Crystal & Space group & Functional & Mean interband ε2 from 800 to 2500 nm \\
\hline
AlAu2Cu & #8 & r2SCAN & 25 \\
RhRu4V5 & #123 & r2SCAN & 38 \\
GaPd4Pt3 & #12 & r2SCAN & 62 \\
AuCu2Ni & #119 & r2SCAN & 29 \\
CaLaIrGe2 & C2/m & r2SCAN & 25 \\
GaNiPtTi & #119 & r2SCAN & 35 \\
PdAg2 & I4/mmm & r2SCAN & 9.9 \\
AsBiOSc3 & #11 & r2SCAN & 9.4 \\